Computed values

SevenNet-0 (machine-learned potential) predicts that Ni₃PdIn₂ (space group I4mm, no. 107) (remark: without LO-TO splitting) has a highest zone-center phonon of 208 cm-1.